Simulation summary

Crystal & Space group & System & Functional & Remark & Result \\
\hline
BAlP2 & R3m & - & r2SCAN meta-GGA & - & hole mass (harmonic mean over directions) 0.350 m_e \\
Ga4AlP5 & R3m & - & DFT (PBE) & - & hole mass (harmonic mean over directions) 0.225 m_e \\
InGaScAlO6 & Cm & (001) biaxial strain, ε = +1.5% & DFT (PBE) & doubtful & hole mass (harmonic mean over directions) 2.391 m_e \\
AuAlSe2 & Pmn21 & - & PBE+D3(BJ) & - & hole mass (harmonic mean over directions) 0.258 m_e \\
AuAg5Cl6 & R3 & - & GFN1-xTB (tight binding) & - & hole mass (harmonic mean over directions) 1.960 m_e; shear modulus (Hill average) 5.42 GPa; Young's modulus (Hill average) 15.59 GPa; elastic constant C11 47.58 GPa; elastic constant C12 38.37 GPa \\
GeSi5 & P3m1 & uniaxial strain ε = -2% along [0001] & GFN1-xTB (tight binding) & - & hole mass (harmonic mean over directions) 0.301 m_e; energy relative to the unstrained cell 3.898 meV/atom; uniaxial stress, positive in tension -2.785 GPa \\
Al2AsSb & F-43m & (001) biaxial strain, ε = -1.5% & DFT (PBEsol) & - & hole mass (harmonic mean over directions) 0.189 m_e; energy relative to the unstrained cell 3.496 meV/atom; mean in-plane stress, positive in tension -1.431 GPa \\
Ge2Si3 & C2/m & +2% biaxial strain in the (001) plane & GFN1-xTB (tight binding) & doubtful: the gap is so narrow that the bands may be inverted & hole mass (harmonic mean over directions) 0.223 m_e \\